Computed values

ordered Ba0.8Sr0.2SnO3 in #123 was studied in r²SCAN+rVV10, where its shear modulus of elasticity equals 105 GPa and its elastic modulus (E) equals 260 GPa.